DFT results

According to DFT-PBEsol, Ni4GeSi3 [Pm, no. 6] has a mean distance d_avg of the 10 nearest atoms from the Ni site of 2.488 angstrom.
According to DFT-PBEsol, Ni2GeSi [P21/m, no. 11] has a mean distance d_avg of the 10 nearest atoms from the Ni site of 2.509 angstrom.